Computed values

Compound & System & Theory & Remark & Dissociation energy at 0 K [eV] \\
\hline
the gas-phase dissociation IrCp(CO)(PMe3)⁺ → IrCp(PMe3) + CO⁺ & - & ωB97M-V//ωB97X-D3(BJ) & not checked against measurements & 10.94 \\
the gas-phase dissociation SiHFCl⁺ → SiFCl + H⁺ & - & ωB97M-V//ωB97X-D3(BJ) & not checked against measurements & 7.24 \\
BrNO⁻(g, loosely bound complex) → NBr(g) + O⁻(g) & - & ωB97M-V//ωB97X-D3(BJ) & not checked against measurements & 6.37 \\
the gas-phase dissociation Fe(CO)(NO)⁺ → Fe(NO)⁺ + CO & - & ωB97M-V//ωB97X-D3(BJ) & not checked against measurements; a ground state's spin is unsure; spin-contaminated & 1.36 \\
the gas-phase dissociation Zr(MeCp)2Me⁺ → Zr(MeCp)Me⁺ + MeCp & - & ωB97M-V//ωB97X-D3(BJ) & not checked against measurements & 4.79 \\
SnCl4(OH2)⁺ → SnCl3(OH2)⁺ + Cl (gas phase) & - & ωB97M-V//ωB97X-D3(BJ) & not checked against measurements & 0.52 \\
gas-phase dissociation RhCp(chd)⁻ (rearranged) → Rh(chd)⁻ + Cp & chd: 1,3-cyclohexadiene & ωB97M-V//ωB97X-D3(BJ) & not checked against measurements; the ion is at best metastable & 3.88 \\
the gas-phase dissociation TaFCl3⁻ → TaCl3⁻ + F & - & ωB97M-V//ωB97X-D3(BJ) & not checked against measurements; spin-contaminated; a ground state's spin is unsure & 6.51 \\
gas-phase dissociation RuMe⁺ → Ru⁺ + CH3 & - & ωB97M-V//ωB97X-D3(BJ) & not checked against measurements; a ground state's spin is unsure; an atom's spin-orbit lowering may be too small & 1.72 \\
C2H3Cl⁻(g, loosely bound complex) → CH2CCl(g) + H⁻(g) & parent molecule: chloroethylene & ωB97M-V//ωB97X-D3(BJ) & not checked against measurements; the ion is at best metastable & 3.74 \\
gas-phase dissociation Cu(allyl)⁺ → Cu + allyl⁺ & - & ωB97M-V//ωB97X-D3(BJ) & not checked against measurements & 2.56 \\
gas-phase dissociation SnMe3(NCO)⁻ → SnMe2(NCO) + CH3⁻ & - & ωB97M-V//ωB97X-D3(BJ) & not checked against measurements & 3.06 \\
gas-phase dissociation SiF2(OEt)⁻ → SiF(OEt) + F⁻ & - & ωB97M-V//ωB97X-D3(BJ) & not checked against measurements & 3.14 \\
gas-phase fragmentation of the InF2(OH)⁻ anion to InF(OH)⁻ and atomic fluorine & - & ωB97M-V//ωB97X-D3(BJ) & not checked against measurements & 3.71 \\
gas-phase dissociation BiPh⁻ → Bi⁻ + Ph & - & ωB97M-V//ωB97X-D3(BJ) & not checked against measurements & 2.54 \\
gas-phase dissociation Si2H5(NiPr2)⁺ → SiH3SiH2NCH(CH3)2⁺ (rearranged) + iPr & parent molecule: (diisopropylamino)disilane & ωB97M-V//ωB97X-D3(BJ) & not checked against measurements & 0.50 \\
dissociation of gaseous WF5(OH)⁻ into WF5⁻ and OH & - & ωB97M-V//ωB97X-D3(BJ) & not checked against measurements & 4.48 \\
gas-phase dissociation YI2(OH)⁺ (rearranged) → YI2⁺ + OH & - & ωB97M-V//ωB97X-D3(BJ) & not checked against measurements & 3.44 \\
fragmentation pathway [CF3SO3H]⁺ → CF3SO3 + [H]⁺ (gas phase) & parent molecule: trifluoromethanesulfonic acid & ωB97M-V//ωB97X-D3(BJ) & not checked against measurements & 6.71 \\
the gas-phase dissociation TaF5(thf)⁺ (in loosely held pieces) → TaF4(thf)⁺ + F & thf: tetrahydrofuran & ωB97M-V//ωB97X-D3(BJ) & not checked against measurements & 2.13 \\
gas-phase dissociation Mg(NMe2)⁻ → Mg + NMe2⁻ & - & ωB97M-V//ωB97X-D3(BJ) & not checked against measurements & 1.79 \\
dissociation of IrI2⁻ into IrI and I⁻ in the gas phase & - & ωB97M-V//ωB97X-D3(BJ) & not checked against measurements & 3.05 \\
gas-phase dissociation BMe(OEt)⁻ → BMe + OEt⁻ & - & ωB97M-V//ωB97X-D3(BJ) & not checked against measurements & 3.16 \\
dissociation of TiI⁻ into Ti and I⁻ in the gas phase & - & ωB97M-V//ωB97X-D3(BJ) & not checked against measurements; a ground state's spin is unsure & 1.23 \\